Computed values

1. Cr2AgS4 in C2/m: HSE03 DOS within ~0.2 eV of EF 0.307 states/eV per atom, spin polarization P close to the Fermi level 51.29 %, max. atomic spin moment ms 2.918 μB
2. Mn2Se3 in R-3: PBEsol DOS within ~0.4 eV of EF 0.705 states/eV per atom, spin polarization P close to the Fermi level -20.62 %, max. atomic spin moment ms 2.777 μB